the Σ5 (210)[001] symmetric tilt grain boundary in fcc Ir (pulled along its normal at 0 K with the lateral lattice held, 30-site bicrystal 3.9 Å across at its narrowest with boundaries 13 Å apart, 450 eV cutoff, strain counted from the clean bicrystal's length, tension positive) was studied in RPBE (remark: not fully relaxed; a rearranged structure's, as it has already given way in part), where its normal stress under 9% tensile strain equals 16.0 GPa. Within LAK on r2SCAN geometries, an O atom (bonded to 3 In and 1 Zn; 3.00 Å from the defect) at an O vacancy holding one H (charge +1; as H on metal; the missing O was bonded to 2 In and 2 Ga; nearest metals In at 2.0 Å, Ga at 2.3 Å, In at 2.3 Å, Ga at 2.4 Å and In at 2.9 Å) in amorphous In-Ga-Zn-O (In:Ga:Zn = 3:2:1) (remark: such values missed their lab check; a learned potential made the glass) is found to have a ¹⁷O C_Q of -2.41 MHz. Within DD-r2SCAN, the (v$_{Si}$–Li$_{i}$) defect complex in diamond cubic Si (net spin 3 μB at charge 0 and 2 μB at charge -1) (remark: the spin is unsure) is found to have a (0/-) level relative to the valence band maximum of 0.69 eV and a (0/-) level's depth below the conduction band minimum of 0.46 eV. The removal of one surface atom as AlF3(g) on clean Al(100) surface after uptake of 9.4 F atoms/nm² (1.27 nm² cell) was studied in r2SCAN+rVV10 (remark: not checked against measurements; a rebuilt layer, which a real surface needn't reach; an upper bound), where its energy of removal at the most favourable site found, using surface ligands where any are needed equals 2.52 eV. Within HISS + transition-state theory with r2SCAN prefactors, interstitial H in amorphous In-Ga-Zn oxide (In:Ga:Zn = 2:2:1) (mean over sites) (remark: a learned potential made the glass; not checked against measurements; only 11 of 32 sites gave a value; in r2SCAN it would probably ionise first at some sites; a larger cell would probably lower r2SCAN's barrier at most sites) is found to have a base-10 logarithm of the transition-state-theory rate (per second) for metal-bound H to hydroxyl conversion over the lowest barrier, q = -1, 100 °C of -4.7, a base-10 logarithm of the transition-state-theory rate (per second) for metal-bound H to hydroxyl conversion over the lowest barrier, q = -1, 250 °C of 0.4 and a base-10 logarithm of the transition-state-theory rate (per second) for metal-bound H to hydroxyl conversion over the lowest barrier, q = -1, 400 °C of 3.3. The reaction Zr* + F* + Al(CH3)3(g) → Zr(CH3)* + AlF(CH3)2(g) at a top Zr atom (originally bonded to 6 F) on β-phase ZrF$_{4}$(-111) (1.80 nm² cell) was studied in rev-vdW-DF2//r2SCAN+rVV10 (remark: not checked against measurements), where its reaction energy of the ligand uptake step equals 0.36 eV. [SiO$_{2}$(C$_{6}$H$_{5}$O)(OH)]2- in aqueous media (tetrahedral, singlet, ligand bound by 1 phenolic O; ligand, in any protonation state: phenolate) was studied in ωB97M-V/SMD//B3LYP-D4 with 12 explicit outer waters, where its total IAO charge on the outer water molecules equals -0.64 e. An O atom (bonded to 1 In and 2 Ga; 3.60 Å from the defect) at interstitial H (charge -1; as H on metal; nearest metals Zn at 1.6 Å, Zn at 2.0 Å, Ga at 2.5 Å, In at 3.2 Å and In at 3.2 Å) in amorphous In-Ga-Zn-O (In:Ga:Zn = 4:2:3) was studied in HSE06 on r2SCAN geometries (remark: such values missed their lab check; a learned potential made the glass; usually not the lowest form at this charge), where its ¹⁷O C_Q equals -5.03 MHz. the Y–Ir pair (neutral atoms, isolated) (lowest electronic state found, relative to the separate atoms) was studied in scalar-relativistic PBE0 (remark: not checked against measurements), where its potential energy of interaction with the atoms 0.8 Å apart equals 631.6 eV, its potential energy of interaction with the atoms 0.9 Å apart equals 378.4 eV and its potential energy of interaction with the atoms 1 Å apart equals 227.9 eV. The (Fe$_{Ga}$–H$_{i}$) defect complex in wurtzite GaN (charge 0, Cs symmetry, local vibrational mode: the highest of 4, mainly a stretch of N-H) was studied in r2SCAN, where its fraction of the mode's kinetic energy localized on the defect's H atom equals 0.94, its mode kinetic energy fraction on N at 1.03 Å from the defect's H equals 0.06 and its inclination to the c axis of the motion of the hydrogen atom in the defect equals 71 degrees. The γ-line for a rigid shift of 1/2[1-11] on the (110) plane of RuAl in Pm-3m (under 2% tensile biaxial strain in the plane) was studied in r2SCAN (remark: not checked against measurements; this method probably overstates the magnetism), where its γ$_{us}$ (normal and lateral relaxation) equals 994 mJ/m² and its u$_{max}$/u$_{slip}$ on the γ-line, relaxed both normal to the plane and sideways equals 0.48. Within transition-state theory on r2SCAN+rVV10, the etch step (*O)3SiF + NH3(g) → (*O)2SiF(NH2) + *OH (NH3 breaking the Si-O back bond) on amorphous SiO2 with 4.1 OH per nm² (at the Si that starts bonded to F at 1.58, O at 1.60, O at 1.61 and O at 1.63 Å, whose 1.61 Å bond breaks, 1.45 nm² cell) (remark: this method missed its lab check on barriers; a higher saddle may lie on the way; one patch of a glass that a learned potential made; one site of one small amorphous model; the reference surface relaxed to a lower form; the surface is metastable, as it has a lower form) is found to have a log10 of the reaction rate per free site in s⁻¹ from the gas phase at 1 Torr and 250 °C of -3.0, a log10 of the reaction rate per free site in s⁻¹ from the gas phase at 1 Torr and 600 °C of -1.1, a log10 of the forward rate constant (s⁻¹) at 25 °C, starting from the adsorbed reactant of -6.6, a log10 of the forward rate constant (s⁻¹) at 250 °C, starting from the adsorbed reactant of 1.3 and a log10 of the forward rate constant (s⁻¹) at 600 °C, starting from the adsorbed reactant of 5.4. the gas-phase reaction Si(NMe2)3(NC4H8) → Si(NMe2)3 + NC4H8 (NC4H8: pyrrolidino) was studied in ωB97M-V//PBE0-D3(BJ) (remark: not checked against measurements), where its BDE at 298 K equals 417.8 kJ mol⁻¹, its ΔG (298 K, 1 bar) equals 354 kJ mol⁻¹, its ΔG (500 K, 1 bar) equals 310 kJ mol⁻¹ and its ΔG (700 K, 1 bar) equals 265 kJ mol⁻¹. Within r2SCAN+rVV10//rev-vdW-DF2, the reaction Rh(EtCp)(chd)(g) + 57/2 N2O(g) → Rh(s) + 13 CO2(g) + 6 H2(g) + 57/2 N2(g) + 5/2 H2O(g) (chd: 1,3-cyclohexadiene) (remark: this method missed its lab check, putting depositions too far uphill) is found to have a ΔE$_{rxn}$ (electronic) of -67.75 eV, a Gibbs free energy of reaction at 200 °C and 1 bar partial pressure of each gas of -84.14 eV, a Gibbs free energy of reaction at 300 °C and 1 bar partial pressure of each gas of -87.07 eV and a Gibbs free energy of reaction at 400 °C and 1 bar partial pressure of each gas of -90.06 eV. the gas-phase reaction TiMe4 + H2S → TiMe3(SH) + CH4 was studied in PBE0-D3(BJ) (remark: not checked against measurements), where its reaction enthalpy at 298 K equals -135.8 kJ mol⁻¹ and its entropy change of the reaction at 298 K and 1 bar equals 19 J/(mol K). gaseous SeCl⁺ (triplet, cation of: selenium monochloride) was studied in PBE0-D3(BJ)//ωB97X-D3(BJ) (remark: the singlet is spin-contaminated, so the true gap is probably about twice this), where its E$_{el}$(S = 0) − E$_{el}$(S = 1) equals 0.32 eV. Within r2SCAN+rVV10, tetragonal (P42/nmc) HfO2 with Sn on 6.25% of the cation sites and uncompensated vacancies on 1.56% of the O sites (stress-free, one quasi-random Hf30Sn2O63 cell) (remark: the tetragonal cell is distorted, and is tetragonal only on average) is found to have an average Bader charge per Sn atom of 2.02 e, an average Bader charge per Hf atom of 2.73 e and an average Bader charge per O atom of -1.36 e. Within HSE06, the Al$_{C}$ defect in C in Fd-3m (charge 0, spin 1/2, about C3v symmetry) is found to have a spin population summed over all Al atoms of 0.06 electrons and a spin population summed over all C atoms of 0.94 electrons. the reaction HCOOH* + F* → HCOO* + HF* on W(110) was studied in harmonic transition-state theory on RPBE//rev-vdW-DF2, where its log10 of the forward rate constant in s⁻¹ at 200 °C, per site at unit coverages equals 9.7, its log10 of the forward rate constant in s⁻¹ at 300 °C, per site at unit coverages equals 10.2 and its log10 of the forward rate constant in s⁻¹ at 400 °C, per site at unit coverages equals 10.5. Within r2SCAN ΔSCF on r2SCAN+rVV10 geometries, a C atom (bonded to 3 H and Ga, and to Ti of the surface; one of 2 alike) of intact adsorbed GaMe3 on bare C54-TiSi2(001) (coverage 0.64 per nm²) (remark: not checked against measurements; the thin slab distorts; the surface is metastable, as it has a lower form; at best metastable, as a reacted form is lower) is found to have a ΔBE(C 1s) vs. C bonded to 3 H and Ga in GaMe3(g) (adsorbate-free surface work function added) of -1.81 eV, an initial-state part of the C 1s shift (relative to C bonded to 3 H and Ga in gaseous GaMe3, after adding the adsorbate-free surface's work function) of 0.73 eV and a final-state (screening) part of the C 1s shift (relative to C bonded to 3 H and Ga in gaseous GaMe3, after adding the adsorbate-free surface's work function) of -2.54 eV. Within HSE06 on r2SCAN geometries, an In atom (bonded to 6 O at 2.14 to 2.45 Å) in amorphous In-Ga mixed oxide with a molar In-to-Ga ratio of 2:1 (defect-free, quenched sample 2) (remark: such values missed their lab check, which had only other elements; a learned potential made the glass; the sign means little, as η is near 1) is found to have a ¹¹⁵In quadrupole coupling C_Q (eQV_zz/h) of -186 MHz. N migration by the interstitial mechanism in 3C-SiC in F-43m (path: the lowest for long-range travel, charge +1) was studied in r2SCAN (remark: a change of spin could lower the barrier; not checked against measurements), where its lowest principal value of the migration dipole tensor, P$_{saddle}$ − ⟨P$_{ground}$⟩ with the ground state averaged over its orientations (positive when it dilates the lattice) equals -12.0 eV, its intermediate principal value of the saddle-point elastic dipole tensor relative to the orientation-averaged ground state (positive = expansive) equals -3.7 eV and its ΔP$_{max}$, largest principal elastic dipole of the transition state after subtracting the orientation-averaged ground-state dipole (positive for dilatation of the crystal) equals 9.6 eV. Within r2SCAN ΔSCF on HSE06 geometries, an O atom (bonded to 4 Zn at 1.94 to 2.03 Å; 1.8 Å into the amorphous InGaZn4O7 from the interface) in a stack of amorphous InGaZn$_{4}$O$_{7}$ capped with amorphous Al$_{2}$O$_{3}$ (remark: atoms' shifts narrowly missed their lab check; one small model of the interface) is found to have an O 1s BE shift (reference: mean peak position inside the amorphous InGaZn$_{4}$O$_{7}$ film) of 1.01 eV. A Ga atom (bonded to 4 O at 1.81 to 1.85 Å) in InGaZnO$_{4}$ quenched into the amorphous state at 3 K ps⁻¹ (defect-free, quenched sample 8) was studied in r2SCAN with semicore states (remark: such values missed their lab check; a learned potential made the glass; the sign means little, as η is near 1), where its ⁷¹Ga quadrupole coupling C_Q (eQV_zz/h) equals 9.4 MHz. C on N's site in wurtzite AlN in P63mc (neutral, 1 unpaired electron, 1e20 defects/cm³) was studied in HSE06 (partly with r2SCAN force constants) + T-matrix and Boltzmann transport (remark: the same calculation in r2SCAN missed its lab check; leaves out scattering by the defect's spin or reorientation; from a small supercell, whose images affect the defect strongly), where its κ$_{L}$ (⊥ c, 300 K) equals 154 W/mK and its lattice thermal conductivity along the c axis at 300 K equals 148 W/mK. Within r2SCAN+rVV10, the band of the Mo-Cl stretch of Cl bonded to Mo (mixed with the skeletal bend at Hf bonded to seven O; 2 modes per cell) at the reacting site after the step O-H* + MoO2Cl2 → O-MoO2Cl* + HCl on hydroxylated monoclinic HfO2(-111), with 2.3 terminal OH and 2.3 bridging OH per nm² (1.3 nm² cell) (remark: the product may have lower forms; less sure, as it couples to atoms that were held) is found to have a contribution of the assigned motion to the band of 39 %. Within HSE06, interstitial H near the interface of SiO2 on Si(001) under 1.5% biaxial tension (0.4 Å into the amorphous SiO2 from interface 1, bonded to 1 Si at charge +1, bonded to 1 H at charge -1) (remark: one site in one model) is found to have a net spin polarization N↑ − N↓ in charge state +1 of 0.00 Bohr magnetons, a minimum bond length at the H atom (H–Si bond), charge state +1 of 1.466 Å and an intrinsic atomic orbital (IAO) partial charge of H in charge state +1 of -0.11 e. Within ωB97M-V//PBE0-D3(BJ), gaseous PtCl4 is found to have a triplet → BS singlet spin-state energy ΔE of 10.9 kJ mol⁻¹. An O atom (bonded to 3 Ga; 2.89 Å from the defect) at an O vacancy holding one H (charge +1; as H on metal; the missing O was bonded to 2 Ga and 1 Zn; nearest metals Ga at 1.9 Å, Ga at 2.0 Å, Ga at 3.2 Å, Ga at 3.3 Å and Zn at 3.5 Å) in amorphous Ga-Zn oxide (Ga:Zn = 5:1) was studied in r2SCAN (remark: such values missed their lab check; a learned potential made the glass), where its ¹⁷O C_Q equals 6.05 MHz and its asymmetry parameter of the nuclear quadrupole interaction equals 0.39. an isolated Cu adatom on Co(0001) with 25% Si in the top layer was studied in r2SCAN+rVV10 (remark: this method missed its lab check on metal adatoms; the added element's arrangement is assumed), where its ΔE$_{ads}$ from the free atom (negative = exothermic) equals -3.009 eV. rutile-type TiO$_{2}$ with 2 substitutional Ca on the Ti sublattice and 2 vacancies on the O sublattice per 8-formula-unit cell (lowest arrangement found, stress-free, space group Ima2) was studied in r2SCAN+rVV10 (remark: not checked against measurements; the rutile cell is probably only metastable; the rutile cell is partly reconstructed), where its effective CN of Ca atoms equals 6.1, its largest Ca displacement magnitude u$_{max}$ from ideal positions equals 0.38 Å and its largest O displacement magnitude u$_{max}$ from ideal positions equals 0.50 Å. The reaction O-H* + MoO2Cl2 → O-MoO2Cl* + HCl at a full inhibitor layer of 1,3-diisopropylimidazol-2-ylidene (bound by IiPr → IiPr*; 0.9 per nm²) on amorphous Al2O3 with 7.2 OH per nm² (1.11 nm² cell, gas at 10 Pa) was studied in transition-state theory on optB88-vdW//r2SCAN+rVV10 (remark: not checked against measurements; one patch of a glass that a learned potential made; the slab has a lower form; with estimated vibrations), where its Arrhenius activation energy at 400 °C, relative to the adsorbed state equals 0.71 eV, its log10 of the forward rate constant from the adsorbed state (s⁻¹) at 400 °C equals 7.9, its log10 of the rate constant of the reverse reaction in s⁻¹ at 400 °C equals 7.4, its Arrhenius activation energy for desorption of the gaseous product at 400 °C equals 0.70 eV, its base-10 logarithm of the product desorption rate constant in s⁻¹ at 400 °C equals 9.9 and its log10 γ (γ = reaction probability per collision) at 400 °C equals 0.0.